Calculated properties

At the r2SCAN+rVV10 level, Ba6SbSe4 (space group Cmcm) shows an occupation n_5p per Ba atom of 6.0, a centroid of the occupied Ba 5p PDOS (E_F = 0) of -14.37 eV, an occupation n_5s per Sb atom of 1.8, a centroid of the occupied Sb 5s PDOS (E_F = 0) of -8.54 eV, an occupation n_5p per Sb atom of 4.9 and a centroid of the occupied Sb 5p PDOS (E_F = 0) of -1.74 eV.

According to DFT-r2SCAN, FeNi3Zn2 intermetallic (space group P4/mmm, no. 123) has an occupation n_3d per Fe atom of 6.6, a centroid of the occupied Fe 3d PDOS (E_F = 0) of -3.32 eV, an occupation n_3d per Ni atom of 9.0, a centroid of the occupied Ni 3d PDOS (E_F = 0) of -2.02 eV, an occupation n_3d per Zn atom of 10 and a centroid of the occupied Zn 3d PDOS (E_F = 0) of -7.49 eV.

According to r2SCAN+rVV10, Na2MnScTe4 (space group P2/m) has an occupation n_3d per Mn atom of 5.4, a centroid of the occupied Mn 3d PDOS (E_F = 0) of -3.42 eV, an occupation n_3d per Sc atom of 1.7, an occupation n_5s per Te atom of 1.8, a centroid of the occupied Te 5s PDOS (E_F = 0) of -10.77 eV and an occupation n_5p per Te atom of 4.9.

At the DFT-r2SCAN level, half-Heusler NiScSb shows an occupation n_5p per Sb atom of 3.9 and a DOS-weighted average of E − E_VBM over occupied Sb 5p states of -3.61 eV.

At the DFT-r2SCAN level, MgCoNiSn intermetallic (space group F-43m, no. 216) shows an occupation n_5p per Sn atom of 3.6 and a centroid of the occupied Sn 5p PDOS (E_F = 0) of -3.93 eV.

According to DFT-r2SCAN, the yttrium aluminum silicide Y3Al3Si2 (space group Cmcm, no. 63) has an occupation n_4d per Y atom of 2.2, a centroid of the occupied Y 4d PDOS (E_F = 0) of -2.09 eV, an occupation n_3p per Al atom of 2.2, a centroid of the occupied Al 3p PDOS (E_F = 0) of -3.07 eV, an occupation n_3p per Si atom of 3.1 and a centroid of the occupied Si 3p PDOS (E_F = 0) of -3.30 eV.

According to r2SCAN+U, the barium copper fluoride BaCu2F6 (space group C2/m, no. 12) has an occupation n_5p per Ba atom of 6.0, a DOS-weighted average of E − E_VBM over occupied Ba 5p states of -9.81 eV, an occupation n_3d per Cu atom of 9.1, a DOS-weighted average of E − E_VBM over occupied Cu 3d states of -2.76 eV, an occupation n_2p per F atom of 5.8 and a DOS-weighted average of E − E_VBM over occupied F 2p states of -2.85 eV.

According to DFT-r2SCAN, CaYPdZn intermetallic (space group Amm2, no. 38) has an occupation n_4d per Y atom of 2.1, a centroid of the occupied Y 4d PDOS (E_F = 0) of -1.87 eV, an occupation n_4d per Pd atom of 9.5, a centroid of the occupied Pd 4d PDOS (E_F = 0) of -3.35 eV, an occupation n_3d per Zn atom of 10 and a centroid of the occupied Zn 3d PDOS (E_F = 0) of -7.47 eV.

According to DFT-r2SCAN, the calcium boride Ca2B5 (space group C2/c, no. 15) has an occupation n_2p per B atom of 2.7 and a centroid of the occupied B 2p PDOS (E_F = 0) of -4.42 eV.

According to DFT-r2SCAN, Sc3Ni4Sn2 intermetallic (space group P-3m1, no. 164) has an occupation n_3d per Sc atom of 2.0, a centroid of the occupied Sc 3d PDOS (E_F = 0) of -2.26 eV, an occupation n_3d per Ni atom of 8.9, a centroid of the occupied Ni 3d PDOS (E_F = 0) of -1.86 eV, an occupation n_5s per Sn atom of 1.4 and a centroid of the occupied Sn 5s PDOS (E_F = 0) of -8.44 eV.

At the DFT-r2SCAN level, AcKTe2O8 (space group C2/m, no. 12) shows an occupation n_3p per K atom of 6.0, a DOS-weighted average of E − E_VBM over occupied K 3p states of -11.33 eV, an occupation n_6d per Ac atom of 1.0, a DOS-weighted average of E − E_VBM over occupied Ac 6d states of -2.66 eV, an occupation n_5f per Ac atom of 0.4 and a DOS-weighted average of E − E_VBM over occupied Ac 5f states of -1.99 eV.

At the DFT-r2SCAN level, Zr3NiRh2Al3 intermetallic (space group P-62m, no. 189) shows an occupation n_4d per Zr atom of 3.0, a centroid of the occupied Zr 4d PDOS (E_F = 0) of -2.49 eV, an occupation n_3d per Ni atom of 8.9, a centroid of the occupied Ni 3d PDOS (E_F = 0) of -2.27 eV, an occupation n_4d per Rh atom of 8.3 and a centroid of the occupied Rh 4d PDOS (E_F = 0) of -3.11 eV.

At the DFT-r2SCAN level, Mg2IrCu intermetallic (space group P4/mmm, no. 123) shows an occupation n_5d per Ir atom of 8.6, a centroid of the occupied Ir 5d PDOS (E_F = 0) of -2.30 eV, an occupation n_3d per Cu atom of 9.8 and a centroid of the occupied Cu 3d PDOS (E_F = 0) of -3.17 eV.

At the r2SCAN+rVV10 level, Ba3Sn2Bi2 intermetallic (space group C2/m, no. 12) shows an occupation n_6s per Bi atom of 1.8, a centroid of the occupied Bi 6s PDOS (E_F = 0) of -10.73 eV, an occupation n_6p per Bi atom of 4.1 and a centroid of the occupied Bi 6p PDOS (E_F = 0) of -2.15 eV.

At the DFT-r2SCAN level, stibiopalladinite (Pd5Sb2) shows an occupation n_4d per Pd atom of 9.4, a centroid of the occupied Pd 4d PDOS (E_F = 0) of -3.07 eV, an occupation n_5s per Sb atom of 1.5, a centroid of the occupied Sb 5s PDOS (E_F = 0) of -10.34 eV, an occupation n_5p per Sb atom of 3.3 and a centroid of the occupied Sb 5p PDOS (E_F = 0) of -4.48 eV.

According to r2SCAN+U, the americium zirconium titanium oxide Am2ZrTiO6 (space group I4/m, no. 87) has an occupation n_3d per Ti atom of 2.0, a centroid of the occupied Ti 3d PDOS (E_F = 0) of -5.68 eV, an occupation n_2p per O atom of 4.9 and a centroid of the occupied O 2p PDOS (E_F = 0) of -5.48 eV.